{"compound": "ordered GaSe0.25S0.75", "space_group": "P3m1", "system": "-0.75% (0001) biaxial strain", "method": "DFT-PBE", "hole conductivity effective mass (directional harmonic mean) [m_e]": 0.368}
{"compound": "Ta2NbN3", "space_group": "P-6", "method": "MACE-MPA-0 (machine-learned potential)", "remark": "without LO-TO splitting", "maximum zone-center phonon frequency (no LO-TO splitting) [cm-1]": 547}